With DFT-PBE, we obtain for a (100)-oriented Ag2CuSn surface (Pmn21) (film thickness 9.5 Å) a density of states within about 0.2 eV of the Fermi level of 0.248 states/eV per atom.
Calculations on N substituting for C (next to 4 Si) in HfSiC2 (P3m1) (6.25% N) with DFT-PBE yield a calculated widest gap near the Fermi level of 0.827 eV and a calculated gap between filled and empty levels of 0.000 eV.
With DFT-PBE, we obtain for the (100) surface of RuCuAl4 (I422) (12.0 Å film) a work function of 4.13 eV.
Calculations on Nb2Co2NiPtSi4 (C222) with MACE-MPA-0 (machine-learned potential) yield a bulk modulus of 233 GPa.
With DFT (LDA), we obtain for a neutral Sr vacancy in cubic SrTiO3 (Pm-3m) (35-atom cell) a mean outward shift of the defect site's first shell of neighbours of 0.082 Å and a largest shift of a host atom of 0.100 Å.
With r2SCAN+rVV10, we obtain for a two-dimensional (2D) nanosheet of WMoTe4 (Cm) (layer count 2) (remark: doubtful) an electron affinity of 3.88 eV.
Calculations on a Ga-on-Be substitution in alpha-quartz BeF2 (on 1 of 9 sublattice sites) with DFT-PBE (remark: doubtful) yield a substitution energy of 4.38 eV.
Calculations on a (100)-oriented BaCdPF surface (P4/nmm) (film thickness 10.9 Å) with DFT-PBE yield an electron affinity of 2.68 eV.
With DFT-PBEsol, we obtain for SiGe (R-3m) a lattice constant a of 3.928 Å and a lattice constant c of 19.27 Å.
Calculations on Cs2PdHgICl5 (I4mm) with DFT-PBE (remark: doubtful: the cell and its end members may not have kept one structure) yield an energy of mixing from Cs2PdHgCl6 and Cs2PdHgI6 in the I4/mmm structure of 1.719 meV/atom.
Calculations on WCrO6 (P4/n) with DFT (LDA) yield a volume of 11.8 Å³ per atom.
Calculations on TiVC2 (P4/mmm) with PET-OMAD-S (machine-learned potential) yield a bulk modulus of 254 GPa.